Q: What does MS1 give for a (10-10) slab of RbKNaSb [P-3m1, trigonal] (14.6 Å film)?
A: The ionisation energy is 2.35 eV.

Q: What does PBEsol give for a (010) slab of Ga3BNAs3 [Cm, monoclinic] (9.1 Å film)?
A: The ionisation energy is 4.91 eV.

Task: estimate the HSE06 result for the (100) surface of In2PSb [C2] (17.5 Å film).
Answer: ionisation energy 5.13 eV

Task: estimate the r²SCAN result for a (100) slab of Pb2HgS3 [C2/m, monoclinic] (12.0 Å film).
Answer: ionisation energy 4.74 eV

Task: estimate the HSE06 result for a neutral missing Mo atom (next to 2 S, 2 Se and 2 Te) in a sheet of ordered MoS0.5SeTe0.5 (36-atom cell) (remark: doubtful).
Answer: ionisation energy 4.92 eV

Q: What does HSE06 give for the (101) surface of LaNbO4 [I41/a] (4.9 Å film)?
A: The ionisation energy is 7.71 eV.

Q: What does HLE16 give for a (11-20) slab of KBiSe2 [R3m, rhombohedral] (8.4 Å film)?
A: The ionisation energy is 5.55 eV.

Task: estimate the r²SCAN result for the (110) surface of SnPtS2Te2 [Imm2] (10.8 Å film).
Answer: ionisation energy 5.25 eV